When Mg₂CdCaS₄ (Cm, no. 8) is calculated with PW91, the CBM effective mass is 0.26 m0.